Simulation summary

| compound | symmetry | functional | calculated band gap [eV] |
|---|---|---|---|
| hexagonal Ti6Si2P | P-62m, no. 189 | HISS | 0.00 |
| tetragonal V4WRu | P4/mmm, no. 123 | HSE12s | 0.00 |